First-principles data

Within r2SCAN+rVV10, the reaction N-SiH2Me* + NH3 → N-SiHMe(NH2)* + H2 (co-reactant's ligand exchange; following N-H* + SiH3Me → N-SiH2Me* + H2; the grafted Si is bonded to one NH of the surface) on β-Si₃N₄(0001) functionalized with 6.0 NH₂ and 6.0 NH per square nanometer (slab area 1.50 nm² per cell) is found to have a saddle-point distance R(Si···N) of the bond formed in the reaction of 1.82 angstrom, a saddle-point distance R(H···N) of the bond formed in the reaction of 1.04 angstrom, a H–H separation in the transition state (bond formed in the reaction) of 1.85 angstrom, a transition-state N-H bond length, shorter of the two bonds broken of 1.03 angstrom, an interatomic N-H distance at the TS for the longer of two bonds that break of 2.04 angstrom and a TS bond length of the scissile Si-H bond of 1.62 angstrom.